Simulation summary

Compound & Symmetry & Method & Real part of the dielectric constant at a wavelength of 633 nm & ε$_2$ at 633 nm \\
\hline
Mg2 Sn2 Y1 & Cmcm & r2SCAN & -3.4 & 26 \\
Ga2 Mg3 Zn2 & Immm & r2SCAN & -2.4 & 50 \\
Hf1 Nb1 Ta2 & Immm & r2SCAN & -8.5 & 9.6 \\
CaRh2In & Fm-3m & r2SCAN & 0.16 & 18 \\
Mg2 Sr1 Y1 & P4/mmm & r2SCAN & -3.6 & 9.5 \\
BaPd2Cu3 & P6/mmm & r2SCAN & -3.1 & 14 \\
Pd5 Sc1 Zr4 & P4/mmm & r2SCAN & -9.5 & 7.3 \\
Ca1 Ir1 N1 P1 & P4/nmm & r2SCAN & 6.9 & 4.5 \\
Ca1 Rh4 Sb2 & P4$_2$/mnm & r2SCAN & -6.9 & 26 \\
Cu4ZnAl3 & Pmma & r2SCAN & -8.2 & 40 \\
B2 Lu1 Rh3 & P6/mmm & r2SCAN & -1.1 & 15 \\
Ba1 Ir1 Zn2 & Cmcm & r2SCAN & -5.1 & 18 \\
Ba2Au2SnAs & P-6m2 & r2SCAN & 1.2 & 12 \\
Al1 Ga1 Mg3 & Immm & r2SCAN & -24 & 33 \\
Al2 Cu4 Sr3 & C2/m & r2SCAN & -11 & 11 \\
SrRh2Ge2 & I4/mmm & r2SCAN & 1.4 & 15 \\
Cu2 La2 Zn1 & C2/c & r2SCAN & -12 & 17 \\
Mg2Pd5Al & Pbam & r2SCAN & -13 & 18 \\
C3 P3 Ta2 V4 & C2/c & r2SCAN & 2.5 & 21 \\
Ba1 Pd1 Sb2 & Cmcm & r²SCAN+rVV10 & -1.3 & 13 \\
Sr2Ag5Ga5 & Pmmm & r2SCAN & -8.1 & 16 \\
Ag2Au3F6 & R-3c & r2SCAN & 4.3 & 0.82 \\
In1 Mg1 Pt2 & P4/mmm & r2SCAN & -2.5 & 13 \\
Nb2MoCr & Imma & r2SCAN & 0.05 & 30 \\
Sr4RhCu3 & Pmm2 & r2SCAN & -3.2 & 12 \\
Ag1 Au2 Ba1 Ga2 & P-3m1 & r2SCAN & -2.3 & 16 \\
Ta10Ga6B & P-31m & r2SCAN & 6.6 & 24 \\
Ca3 Cu3 Ga1 & C2/m & r2SCAN & -9.1 & 12 \\
Ba2CaZn & P4/mmm & r2SCAN & -7.9 & 7.7 \\
Ag1 Au5 Sn6 & C2/m & r2SCAN & -24 & 15 \\
Mo1 Zr1 & P4/nmm & r2SCAN & 0.71 & 30 \\
Ir1 Nb2 S6 & C2/m & r²SCAN+rVV10 & 11 & 4.1 \\